Fe diffusing by the vacancy mechanism in NiAl (Pm3̄m, #221) (on Ni's site, paired with a vacancy of Ni) was studied in r²SCAN (remark: this method missed its lab check; an upper bound), where its Ea for diffusion at constant cv equals 2.82 eV.